DFT results

Task: estimate the HSE03 result for an isolated sheet of CdHgZn2Cl8 (remark: doubtful: it includes the strain energy of another functional's geometry).
Answer: mixing enthalpy ΔH_mix with respect to CdZnCl4 and HgZnCl4 in the same 2D structure 0.604 meV/atom